Task: estimate the r²SCAN on HSE06 geometries result for the N-S pair (N_O–S_O) in beta-Ga2O3 [C2/m, monoclinic] (charge 0, spin 1/2, on the O site with 3 Ga at a mean 1.91 Å and the O site with 3 Ga at a mean 1.87 Å, about C1 symmetry, nucleus: S with 3 Ga at 2.19 to 2.28 Å, part of the defect, 3.21 Å from the atom with the most spin) (remark: this charge is never the stable one; the isotropic part lacks core polarization).
Answer: isotropic ³³S hyperfine constant 0.83 MHz and dipolar part T of the ³³S hyperfine tensor (A∥ = A_iso + 2T) 3.40 MHz